Simulation summary

Within r²SCAN+rVV10, the band of the bend of OH bonded to Si (the 3rd highest in wavenumber of 3 such; one mode per cell) at the reacting site after the step O-H* + Hf(NEtMe)4 → O-Hf(NEtMe)3* + HNEtMe on a-SiO$_{2}$ surface at a coverage of 4.1 OH/nm² (1.5 nm² surface cell) (remark: one small patch, and a learned potential made the glass; the product may have lower forms) is found to have a contrib. of named motion to band of 54 %.